Task: estimate the r2SCAN meta-GGA result for CsPt2Ge2 [I4/mmm].
Answer: density 8.79 g/cm³, cohesive energy 4.46 eV/atom and states at Fermi level 0.50 per eV per atom

Q: What does r2SCAN+rVV10 give for SnAuY [P63mc]?
A: The density is 9.66 g/cm³, the energy above competing phases is 38 meV/atom, the cohesive energy is 4.80 eV/atom and the states at Fermi level is 0.12 per eV per atom.

Q: What does r2SCAN meta-GGA give for Ti2Nb3Si3 [P63/mcm]?
A: The density is 6.10 g/cm³, the cohesive energy is 6.05 eV/atom and the states at Fermi level is 0.969 per eV per atom.

Q: What does r2SCAN meta-GGA give for TlNaF4 [P4/mmm]?
A: The density is 6.52 g/cm³, the energy above competing phases is -22 meV/atom and the cohesive energy is 3.47 eV/atom.